Task: estimate the r2SCAN+rVV10 result for AlBa₂SbTe₅ (space group Pnma, no. 62).
Answer: energy of formation -1.17 eV per atom

Q: What does DFT (r2SCAN) give for SnTiHfO₆ (space group P2₁/c, no. 14)?
A: The density is 7.14 g/cm³, the energy above competing phases is 37 meV/atom and the cohesive energy is 6.45 eV/atom.

Task: estimate the r2SCAN+rVV10 result for the (101) surface of SnCaTe₂ (space group C2/m, no. 12).
Answer: surface energy 0.36 J/m²

Q: What does DFT (r2SCAN) give for PtNiO₃ (space group R3̄, no. 148)?
A: The density is 9.55 g/cm³, the energy above competing phases is 20 meV/atom and the cohesive energy is 4.61 eV/atom.

Q: What does DFT (r2SCAN) give for ordered Ge₀.₆₂₅Si₀.₃₇₅S₂ (space group P1, no. 1)?
A: The electronic permittivity by r2SCAN is 4.87.

Task: estimate the DFT (r2SCAN) result for Ga₂Cd₃As₂Se₂S (space group Imm2, no. 44).
Answer: bulk modulus 60 GPa

Q: What does DFT (r2SCAN) give for the (100) surface of Ga₂Mg₆N (space group P4/mmm, no. 123)?
A: The surface energy is 0.90 J/m².

Task: estimate the r2SCAN+rVV10 result for vacancy-ordered double perovskite PtCs₂I₆.
Answer: energy of formation -0.97 eV per atom